DFT results

zinc-blende ZnS (F-43m), Ag_Zn-Cl_S, charge 0, atom: S with 3 Zn at 2.28 to 2.30 Å and 1 Ag at 2.44 Å, 2.4 Å from the defect; r2SCAN; S Bader charge q (ground state) -0.90 e; S Bader charge variation ΔQ with respect to the perfect lattice 0.04 e